Simulation summary

KCdF2Br in P4/mmm | SCAN+rVV10 | hole mass (harmonic mean over directions) 0.656 m_e
MgSnS<sub>2</sub> in P3m1 | BEEF-vdW | hole mass (harmonic mean over directions) 0.835 m_e | shear modulus (Hill average) 18.31 GPa | Young's modulus (Hill average) 47.99 GPa | elastic constant C11 76.02 GPa | elastic constant C12 29.70 GPa
Ba<sub>2</sub>Zn<sub>4</sub>Bi<sub>3</sub>P in C222, (001)-plane biaxial strain: -1.5% | DFT-r2SCAN | mean in-plane stress, positive in tension -1.751 GPa
Ta<sub>3</sub>TiC<sub>2</sub> in P-3m1 | DFT-r2SCAN | volume 13.6 Å³ per atom
stannite-type Cu<sub>2</sub>CdGeTe<sub>4</sub>, uniaxial strain ε = +0.8% along [001] | DFT-HSE06 | theoretical smallest direct gap 0.733 eV | energy relative to the unstrained cell 0.220 meV/atom | uniaxial stress, positive in tension 0.306 GPa
HfMoNi<sub>6</sub> in P-6m2 | PET-OMat-S (machine-learned potential) | bulk modulus 204 GPa
Co4FeRu3 in Im-3m | DFT-PBEsol (remark: doubtful: the cell is unstable against strain in DFT) | elastic constant C11 222.4 GPa | elastic constant C12 257.8 GPa | elastic constant C44 147.9 GPa
ordered Si<sub>0.25</sub>Ge<sub>0.75</sub>SSe in P1 | DFT (LDA) | volume 24.1 Å³ per atom